Simulation summary

- amorphous InGaZnO4 (cooled at 270 K/ps), In atom (bonded to 6 O at 2.10 to 2.57 Å), defect-free, quenched sample 6: HSE06 on r²SCAN geometries (remark: such values missed their lab check, which had only other elements; a learned potential made the glass) ¹¹⁵In C_Q 163 MHz